Calculated properties

With GGA-PBEsol, we obtain for cobalt hopping between interstitial positions in cubic BN in F-43m (path: the lowest for long-range travel, charge +1) (remark: a rival form or path lies close; not checked against measurements) a migration volume (positive if pressure raises the barrier) of 1.2 Å³, a slope of the migration barrier with tensile biaxial strain in the (001) plane (minimum over orientations) of -64 meV/%, a slope of the migration barrier with tensile biaxial strain in the (001) plane (maximum over orientations) of -7 meV/%, a slope of the migration barrier with tensile strain under uniaxial stress along [110] (minimum over orientations) of -151 meV/% and a slope of the migration barrier with tensile strain under uniaxial stress along [110] (maximum over orientations) of 143 meV/%.